Formula; Method; Remark; Thermochemical threshold energy at 0 K [eV]
the gas-phase dissociative electron attachment e⁻ + ReO2Me → ReO2 + CH3⁻; CCSD(T)//ωB97X-D3(BJ); "not checked against measurements; some of this molecule's thresholds have a large triples correction"; 3.33